DFT results

At the BEEF-vdW level, Nb_Co in PdCoO2 delafossite (25% Nb doping) (remark: doubtful: the average over energy may be far from the value at the Fermi level itself, and can even change the other way) shows a near-Fermi-level density of states (DOS, window half-width ≈ 0.4 eV) of 0.460 states/eV per atom.

According to vdW-DF2, VCo3Ga2 in P4/mmm has a theoretical bandgap of 0.0 eV.